| Formula | Functional | Remark | Result |
|---|---|---|---|
| glassy In₀.₅Si₀.₃Zn₀.₂O₁.₅₅ | r²SCAN+rVV10 | a learned potential made the glass | density 5.260 g/cm³; Young's modulus 94.8 GPa; mean coordination of the cations 4.83; mean bond length 1.992 Å; formation energy -2.16 eV/atom |
| glassy SiBOxNy (Si:B = 87:13, O:N = 65:35) | r2SCAN | a learned potential made the glass | static dielectric constant 4.93 |
| glassy Sn₀.₆₆Al₀.₂₁Si₀.₁₃O₁.₈₉₅ | r²SCAN+rVV10 | a learned potential made the glass | density 5.609 g/cm³; Young's modulus 127 GPa; mean coordination of the cations 5.48; mean bond length 1.982 Å; formation energy -2.14 eV/atom |
| melt-quenched amorphous Co₀.₆₅Nb₀.₀₅B₀.₃ | r2SCAN | a learned potential made the glass | density 8.125 g/cm³; mean coordination 11.9; mean bond length 2.375 Å; formation energy -0.0525 eV/atom |
| glassy Bi₀.₆₈W₀.₃₂O₁.₉₈ | r²SCAN+rVV10 | a learned potential made the glass | density 7.783 g/cm³; Young's modulus 43.4 GPa; mean coordination of the cations 5.53; mean bond length 2.184 Å; formation energy -1.77 eV/atom |
| amorphous In36Ga25Zn25Sn14 oxide | r2SCAN | a learned potential made the glass | static dielectric constant 15.0 |
| melt-quenched amorphous In2O3–Ga2O3–GeO2 (46.3 mol% In2O3, 38.9 mol% Ga2O3, 14.8 mol% GeO2) | r²SCAN+rVV10 | a learned potential made the glass | density 6.080 g/cm³; Young's modulus 109 GPa; mean coordination of the cations 5.18; mean bond length 2.036 Å; formation energy -1.88 eV/atom |
| glassy Ge₀.₂₁Se₀.₇₉ | a learned potential | - | density 3.948 g/cm³; number density 30.62 atoms/nm³; mean coordination 2.423 |
| glassy Zr₀.₃Hf₀.₂₈Si₀.₂₂Ti₀.₂O₂ | r²SCAN with HSE06's shift | a learned potential made the glass | theoretical Tauc gap 4.47 eV; refractive index at 633 nm 2.060 |
| glassy Ge₀.₁₅As₀.₄Te₀.₄₅ | r²SCAN with HSE06's shift | a learned potential made the glass | refractive index at 1550 nm 4.249 |
| glassy Ge₀.₁₃Sb₀.₄₂Te₀.₃₄Se₀.₁₁ | r²SCAN with HSE06's shift | a learned potential made the glass; this method failed a lab check: Tauc gap, between like materials | theoretical Tauc gap 0.479 eV |
| amorphous Ge26As15Se59 | r²SCAN with HSE06's shift | a learned potential made the glass | refractive index at 1550 nm 2.680 |
| glassy Zn₀.₇₈Si₀.₂₂O₁.₂₂ | r²SCAN with HSE06's shift | a learned potential made the glass | refractive index at 633 nm 1.847 |
| glassy SiCaOxNy (Si:Ca = 62:38, O:N = 82:18) | r²SCAN with HSE06's shift | a learned potential made the glass | theoretical Tauc gap 5.72 eV; refractive index at 633 nm 1.691 |
| glassy SiYAlOxNy (Si:Y:Al = 77:14:9, O:N = 64:36) | a learned potential | - | density 3.037 g/cm³; number density 77.99 atoms/nm³; mean coordination of the cations 4.338 |
| glassy Hf₀.₅₄Nb₀.₁₇Si₀.₁₇Sr₀.₁₂O₁.₉₆₅ | r²SCAN+rVV10 | a learned potential made the glass | density 6.757 g/cm³; Young's modulus 104 GPa; mean coordination of the cations 6.00; mean bond length 2.108 Å; formation energy -3.41 eV/atom |